Compound & Symmetry & Functional & Result \\
\hline
Cu4Zn3Ga & Im-3m & r2SCAN & share of sunlight that a flat surface absorbs 23 %; plasmonic quality −ε1/ε2 at 800 nm 5.96; reflectance at 800 nm 93 %; transmittance of daylight through a film 10 nm thick 28 %; contrast of the reflectance between polarisations at 800 nm 0 points; ratio of the second-greatest to the greatest of the three principal plasma energies 1 \\
Y5PdTe4 & Cmcm & r2SCAN & share of sunlight that a flat surface absorbs 57 %; plasmonic quality −ε1/ε2 at 633 nm 0.00; reflectance at 633 nm 33 %; transmittance of daylight through a film 10 nm thick 57 %; contrast of the reflectance between polarisations at 633 nm 5 points; ratio of the second-greatest to the greatest of the three principal plasma energies 0.98 \\